DFT results

According to r2SCAN, a C dangling bond with three Si neighbors and an added H atom near the polar 4H-SiC/SiO$_{2}$ interface (distance from interface 2 1.0 Å, within 4H-SiC, (000$\bar{1}$) C-face in contact with SiO$_{2}$) (remark: one site in one model; a lower structure may be missing; the same calculation in HSE06 missed its lab check) has a binding energy (positive if bound) relative to interstitial H 7.0 Å into the 4H-SiC (Fermi level at the VBM of 4H-SiC) of 3.07 eV, a binding energy (positive if bound) relative to interstitial H 7.0 Å into the 4H-SiC (Fermi level at mid-gap of 4H-SiC) of 4.37 eV and a binding energy (positive if bound) relative to interstitial H 7.0 Å into the 4H-SiC (Fermi level at the CBM of 4H-SiC) of 2.02 eV.